Computed values

| Crystal | Symmetry | System | Functional | Result | lab value |
|---|---|---|---|---|---|
| FePtNi2 | Pmma | - | AM05 | density of states N(E) averaged over approximately EF ± 0.2 eV 0.812 states/eV per atom; spin polarization around the Fermi energy -56.78 %; maximum site-projected spin moment 2.965 Bohr magnetons | - |
| HfZrN2 | P-6m2 | - | DFT-PBEsol | density of states N(E) averaged over approximately EF ± 0.2 eV 0.260 states/eV per atom | - |
| VNiSi | F-43m | - | DFT (LDA) | density of states N(E) averaged over approximately EF ± 0.2 eV 1.394 states/eV per atom; mean carrier speed at the Fermi energy 1.461 10⁵ m/s; spin polarization around the Fermi energy 69.96 %; maximum site-projected spin moment 0.604 Bohr magnetons | - |
| B2 CoFe | - | - | WC+SOC | density of states N(E) averaged over approximately EF ± 0.2 eV 0.719 states/eV per atom; mean carrier speed at the Fermi energy 3.691 10⁵ m/s; maximum site-projected spin moment 2.785 Bohr magnetons | ordered moment = 3 μB (B2, for Fe, ordered alloy, approximate value, polarised neutron diffraction) |
| PtPb4C4Sn | P3m1 | - | AM05 | density of states N(E) averaged over approximately EF ± 0.2 eV 0.471 states/eV per atom | - |
| Cu3As | Pm-3m | - | DFT-PBEsol | density of states N(E) averaged over approximately EF ± 0.2 eV 0.288 states/eV per atom | - |
| La2RuAlO6 | P4/mmm | at 16 GPa | AM05 | density of states N(E) averaged over approximately EF ± 0.2 eV 0.263 states/eV per atom | - |
| GeSi2C2Sn | P3m1 | - | LAK | density of states N(E) averaged over approximately EF ± 0.2 eV 0.087 states/eV per atom | - |